Calculated properties

Task: estimate the r²SCAN on r²SCAN+rVV10 geometries result for the adsorbed product of the step O-H* + SiMe3Cl → O-SiMe2Cl* + CH4 on OH-terminated amorphous SiO2 (4.1 OH nm⁻²) (at a coverage of 0.69/nm²) (remark: one small patch, and a learned potential made the glass; the surface is metastable, as it has a lower form; the product may have lower forms).
Answer: vacuum level with the adsorbate relative to that of the adsorbate-free surface -0.24 eV